Simulation summary

Compound & Symmetry & Theory & Mean distance from Ti to its 15 nearest neighbours [Å] \\
\hline
HfTiCrSi2 & Cmmm & GGA-PBEsol & 2.923 \\
ordered Zr$_{1.5}$Ti$_{0.5}$Ge & #42 & r2SCAN meta-GGA & 3.196 \\